Simulation summary

CsKBr2 [P-3m1], +1.5% biaxial strain in the (0001) plane, other dimensions held | PBEsol | lowest optical phonon frequency at Γ (imaginary shown as negative) 48.94 cm-1 | orientationally averaged electronic relative permittivity ε_r,∞ 2.623
NbS2, sheet | PBE | lowest optical phonon frequency at Γ (imaginary shown as negative) 206.1 cm-1
HfGeSiO6 [P2] | CHGNet 0.3.0 (machine-learned potential) | lowest optical phonon frequency at Γ (imaginary shown as negative) -63.35 cm-1
magnesium metasilicate [C2/m], uniaxial strain ε = +0.75% along [010] | PBE | lowest optical phonon frequency at Γ (imaginary shown as negative) 144.0 cm-1
rock-salt LuBi [Fm-3m], +1.6% uniaxial strain along [111] | MACE-MPA-0 (machine-learned potential) | lowest optical phonon frequency at Γ (imaginary shown as negative) 110.1 cm-1
LuGa3 [Pm-3m] | PET-OMAD-S (machine-learned potential) | lowest optical phonon frequency at Γ (imaginary shown as negative) 41.76 cm-1
MnFePdNi9 [Amm2] | PET-OMat-S (machine-learned potential) | lowest optical phonon frequency at Γ (imaginary shown as negative) 97.27 cm-1
ZrRuNiSi2 [I-4m2] | MACE-MPA-0 (machine-learned potential) | lowest optical phonon frequency at Γ (imaginary shown as negative) 122.5 cm-1
Zr2HfCN2 [P3m1] | SevenNet-l3i5 (machine-learned potential) | lowest optical phonon frequency at Γ (imaginary shown as negative) 69.70 cm-1
demicheleite-(I) (BiSI) [Pnma], +3% uniaxial strain along [010] | r²SCAN+D4 | lowest optical phonon frequency at Γ (imaginary shown as negative) 23.32 cm-1 | orientationally averaged electronic relative permittivity ε_r,∞ 8.409 | zero-frequency electronic refractive index (directional average) 2.900
MnFePtCo9 [P3m1] | MACE-MPA-0 (machine-learned potential) | lowest optical phonon frequency at Γ (imaginary shown as negative) 80.81 cm-1
FeNiSi2O6 [R-3] | MACE-MPA-0 (machine-learned potential) | lowest optical phonon frequency at Γ (imaginary shown as negative) 125.1 cm-1
wurtzite BP [P63mc] | PET-OMat-S (machine-learned potential) | lowest optical phonon frequency at Γ (imaginary shown as negative) 215.5 cm-1
ordered Ba0.5Sr0.5F2 [P4/nmm] | PBEsol | lowest optical phonon frequency at Γ (imaginary shown as negative) 64.25 cm-1 | orientationally averaged electronic relative permittivity ε_r,∞ 2.349 | zero-frequency electronic refractive index (directional average) 1.533 | birefringence Δn (n_e − n_o) 0.003
Al2NP [P3m1], -2% biaxial strain in the (0001) plane | r2SCAN | lowest optical phonon frequency at Γ (imaginary shown as negative) 159.3 cm-1
BaSr2Mn3O9 [P-3m1] | PET-OMat-S (machine-learned potential) (remark: not the ground state) | lowest optical phonon frequency at Γ (imaginary shown as negative) 37.99 cm-1